When the reaction C3H9Si* + H2O → C3H10OSi + H* at a full inhibitor layer of (dimethylamino)trimethylsilane (bound by SiMe3(NMe2) + H* → SiC3H9* + C2H7N; 0.7 per nm²) on amorphous SiO2 with a methylated surface, used as a model of SiOCH, having 2.8 Si-CH3 and 1.4 OH per square nanometer (1.45 nm² cell, gas at 10 Pa) is calculated with transition-state theory on r2SCAN+rVV10 (remark: this method missed its lab check on layers' densities and losses; one patch of a glass that a learned potential made; the slab may have a lower form), the Arrhenius activation energy of the surface reaction starting from the adsorbed state at 250 °C is 1.40 eV, the log10 of the prefactor of the reaction from the adsorbed state in s⁻¹ at 250 °C is 9.8, the base-10 logarithm of the unimolecular rate constant from the adsorbed state in s⁻¹ at 250 °C is -3.7, the log10 of the reverse rate constant in s⁻¹ at 250 °C is -3.1, the Arrhenius activation energy of the gaseous product's desorption step, 250 °C is 0.79 eV and the log10 A (s⁻¹) for desorption of the gaseous product at 250 °C is 17.6.